First-principles data

We ran DFT-LDA on AgNi5Sn2 [Pm] and found that its E_f is -0.12 eV per atom.